Computed values

Within HSE06, Ga$_3$SbN$_2$As$_2$ (Pm) is found to have a theoretical band gap of 0.00 eV.

BaMg$_2$Ag$_3$ (P4/mmm) was studied in r²SCAN+rVV10, where its theoretical band gap equals 0.00 eV.

Within HSE06, Cd3Mg3S4Se2 (C2/m) is found to have a theoretical band gap of 1.81 eV.

Zr4C2NO (Imma) was studied in r²SCAN, where its theoretical band gap equals 0.00 eV.

NbRuCoGa (F$\bar{4}$3m) was studied in HSE06, where its theoretical band gap equals 0.00 eV.

Within HSE06, RuPd$_2$NiSi$_4$ (Pm) (-0.5% uniaxial deformation along [010]) is found to have a theoretical band gap of 0.00 eV.

Within HLE17, SnMo3S2Se6 (P3m1) is found to have a theoretical band gap of 0.00 eV.

Within PBEsol, InAg2Ce (P42/mmc) is found to have a theoretical band gap of 0.00 eV.

BaTa$_2$S$_6$ (C2/m) was studied in HSE06, where its theoretical band gap equals 2.00 eV.

PbGe2SSe2 (P3m1) was studied in HSE06, where its theoretical band gap equals 0.32 eV.

Within HSE06, PdCu$_3$Au$_3$In$_5$ (P3m1) is found to have a theoretical band gap of 0.00 eV.

ordered ScHf$_{0.5}$Zr$_{1.5}$Al$_3$ (C2) was studied in HSE06, where its theoretical band gap equals 0.00 eV.

Within r²SCAN, Sc$_3$Hf$_2$N$_4$ (R$\bar{3}$m) (-1% uniaxial deformation along [0001]) is found to have a theoretical band gap of 0.00 eV.

Within r²SCAN, MgCN$_2$ (R$\bar{3}$m) (-3% uniaxial deformation along [0001]) is found to have a theoretical band gap of 4.58 eV.

Ba$_2$IrPtSe$_6$ (Fm$\bar{3}$m) (under an applied pressure of 4 GPa) was studied in HSE06, where its theoretical band gap equals 0.00 eV.

Within GW (G0W0@HSE06), Cs$_3$Rb$_2$CuBiSb (R3m) is found to have a theoretical band gap of 1.67 eV.

Within WC, VTiTaC$_3$ (Imm2) is found to have a theoretical band gap of 0.00 eV.

ordered KTa$_{0.75}$Nb$_{0.25}$O$_3$ (Im$\bar{3}$m) (under biaxial strain of +2% in the (111) plane) was studied in HSE12, where its theoretical band gap equals 3.57 eV.

Within HSE06+D3(BJ), ordered Hf$_{0.5}$Ti$_{0.5}$TaSeTe$_3$ (P1) is found to have a theoretical band gap of 0.00 eV.

UCo$_2$Ge$_2$ (I4/mmm) (under biaxial strain of +2.4% in the (001) plane) was studied in WC, where its theoretical band gap equals 0.00 eV. Measurements on unstrained UCo2Ge2 (LT, ThCr2Si2 type, I4/mmm) find a band gap of 0 eV (a metal, no gap).

Within HSE06, Ti$_4$CoGa$_3$ (P4/mmm) is found to have a theoretical band gap of 0.00 eV.

Zr2CuAsP (P3m1) (at 5 GPa) was studied in HSE06, where its theoretical band gap equals 0.00 eV.

Within PBEsol, Rh$_4$AgCu (Amm2) is found to have a theoretical band gap of 0.00 eV.

Within optB86b-vdW, MoRu$_6$ (C2/m) (under biaxial strain of -2.4% in the (001) plane) is found to have a theoretical band gap of 0.00 eV.